Computed values

Calculations on trigonal PtAg(10$\bar{1}$0) (P$\bar{3}$m1) (9.6 Å film) with EAM (force field) (remark: doubtful: the cells may differ in a second way, such as a distortion that only some of them made, so their differences needn't come from the stated change) yield a surface energy per unit area of 1.52 J/m^2. With WC, we obtain for rhombohedral CsKO$_{8}$BrCl (R3m) (remark: doubtful: it includes the strain energy of another functional's geometry) a formation energy of -0.51 eV atom⁻¹. With HSE06, we obtain for tetragonal SnSe(100) (I4/m) (11.4 Å film) a surface energy per unit area of 0.04 J/m^2. Calculations on the (010) surface of Sr3SiCl2 (Immm) (13.2 Å film) with HISS yield a calculated smallest direct gap of 0.733 eV. Calculations on a 2D slab of ordered MoSe$_{0.5}$S$_{1.5}$ with PBEsol (remark: doubtful) yield a CBM depth below vacuum of 4.25 eV. With PBEsol, we obtain for a $\mathrm{Au_{Nb}}$ center in cubic Nb$_{3}$Sn (1 in 24) a D(E) averaged from about 0.4 eV below to about 0.4 eV above E$_{F}$ of 0.934 states/eV per atom. Calculations on a neutral $\mathrm{V_{Te}}$ center in monoclinic ordered GeS$_{0.5}$Te$_{0.5}$ (Cc) (32-atom cell) with HSE06 yield a calculated max. energy gap near E$_{F}$ of 0.470 eV and a calculated ε(lowest unoccupied) − ε(highest occupied) of 0.470 eV. Calculations on triclinic CuTiO$_{3}$ (P$\bar{1}$) with r2SCAN+D3(BJ) yield a max. atomic spin moment m$_{s}$ of 0.662 μB.